Computed values

DFT-r2SCAN predicts that a two-dimensional structure of MoReS4 has a nearest-neighbor distance averaged over all atoms of 2.380 Å, a distance between the outermost atomic planes of 3.220 Å, an a of 5.481 Å, a unit cell dimension b of 6.408 Å and a mean distance d_avg of the 6 nearest atoms from the Re site of 2.391 Å. DFT-r2SCAN predicts that Mg3ZnSTe3 (R3m) has a ΔE_f of -1.03 eV atom⁻¹. SevenNet-0 (machine-learned potential) gives CaF6Mn (Fm-3m, No. 225) (remark: without LO-TO splitting) a highest Γ-point phonon frequency of 613 cm^-1. GFN1-xTB (tight binding) predicts that Mo2S3 (P21/m) (+2.25% biaxial strain in the (001) plane, other dimensions held) (remark: doubtful: it relaxed to a cell whose proportions differ from the given one's by over 8%) has an electronic DOS in a window of about ±0.2 eV centered on the Fermi energy of 0.279 states/eV per atom, a strain energy E_s of 10.38 meV per atom and a half-trace of the in-plane stress tensor (compression negative) of 3.718 GPa.